DFT results

a-InGaZnO₄ cooled at a rate of 270 × 10¹² K/s, Zn atom (neighbours O at 1.94, 1.95, 2.05, 2.18 and 2.36 Å; nearest metal Zn at 2.74 Å; 4.52 Å from the defect) at interstitial H (charge 0; as H on metal; nearest metals Zn at 1.7 Å, Zn at 1.7 Å, Zn at 2.6 Å, Zn at 2.7 Å and Zn at 3.0 Å)
functional: r2SCAN
remark: a learned potential made the glass; this form is never the stable one in HSE06
net s spin on the atom (in its PAW sphere): -0.003 electrons
net p spin on the atom (in its PAW sphere): 0.003 electrons
net d spin on the atom (in its PAW sphere): 0.017 electrons